Simulation summary

## Nb₂O₈TiV (No. 21)
DFT-PBEsol results
average distance between Ti and its 6 nearest neighbours: 1.975 Å

## NbWHfTiO8 (Pm)
DFT (r2SCAN) results
average distance between Ti and its 6 nearest neighbours: 1.986 Å
average distance between Hf and its 6 nearest neighbours: 2.064 Å

## LiNaO₄Ti₂ (No. 12)
DFT-PBE results
average distance between Ti and its 6 nearest neighbours: 2.073 Å

## TiSn2GeO8 (P-1)
DFT-PBEsol results
average distance between Ti and its 6 nearest neighbours: 1.967 Å

## O₈SnTi₃ (No. 21)
DFT-PBE results
average distance between Ti and its 6 nearest neighbours: 1.978 Å

## O₃TiZn (No. 12)
DFT-PBE results
average distance between Ti and its 6 nearest neighbours: 1.987 Å

## HfTiSn2S5Se3 (Pm)
r2SCAN+D3(BJ) results
average distance between Ti and its 6 nearest neighbours: 2.527 Å
average distance between Hf and its 6 nearest neighbours: 2.569 Å